Ga3AlO6 (space group R3), neutral Al vacancy, 40-atom cell by PW91 => net spin moment of the cell 3 μB, largest spin moment on one atom 0.525 μB
rock-salt CdS (space group Fm-3m), (110) surface, 17.2 Å film by GGA-PBEsol => mean distance to the nearest neighbour 2.639 Å, distance between the film's outermost nuclei 15.35 Å, shortest distance between two atoms 2.572 Å
MoHfP(10-10) slab (space group P-62m, hexagonal), 5.9-Å-thick slab by GGA-PBEsol => mean distance to the nearest neighbour 2.533 Å, distance between the film's outermost nuclei 4.432 Å, shortest distance between two atoms 2.398 Å
SnGeSe<sub>2</sub> (space group P2<sub>1</sub>/m, monoclinic), two-dimensional crystal, 1L by rev-vdW-DF2 (remark: doubtful) => ionization potential 4.49 eV
MnP-type platinum silicide, V<sub>Pt</sub> (q = 0), 32-site supercell by optB88-vdW => density of states within about 0.4 eV of the Fermi level 0.252 states/eV per atom
SnGaCo<sub>2</sub>(110) slab (space group P4/mmm, tetragonal), 4.3-Å-thick slab by GGA-PBE => surface energy 1.00 J/m2
W<sub>2</sub>S<sub>3</sub>Se (space group P3m1, trigonal), substitutional vanadium impurity at the W site (site 2 of 4), 8.33% V substitution by PBE+D3(BJ) (remark: doubtful) => net spin moment of the cell 0.171 μB, largest spin moment on one atom 0.084 μB
SnSi3O8 (space group Cmmm), neutral O vacancy (next to 3 Si), 24-atom cell by GGA-PBE => mean outward shift of the defect site's first shell of neighbours 0.010 Å, largest shift of a host atom 0.155 Å
TaTiCN (space group R3m, rhombohedral) by GGA-PBEsol => density of states within about 0.4 eV of the Fermi level 0.323 states/eV per atom
Al<sub>5</sub>P<sub>3</sub>As<sub>2</sub>(100) slab (space group Imm2, orthorhombic), 4.0-Å-thick slab by vdW-DF-cx => calculated smallest direct gap 2.198 eV
α-PbO2-type germania(010) slab, 5.4-Å-thick slab by GGA-PBE => mean distance to the nearest neighbour 1.834 Å, distance between the film's outermost nuclei 4.964 Å, shortest distance between two atoms 1.829 Å
Y<sub>2</sub>Te<sub>2</sub>S, two-dimensional crystal by rSCAN => electron affinity 5.08 eV